Simulation summary

Task: estimate the transition-state theory on rev-vdW-DF2//r2SCAN+rVV10 result for the reaction SiH2(g) + H* → SiH3* (insertion in a surface bond) at a surface N atom on GaN(000-1):H (three out of four top-layer atoms carry H, 1.05 nm² simulation cell) (remark: not checked against measurements).
Answer: log10 k_ads→TS (k in s⁻¹) at 700 °C 0.1, log10 k_ads→TS (k in s⁻¹) at 900 °C 2.5 and log10 k_ads→TS (k in s⁻¹) at 1100 °C 4.2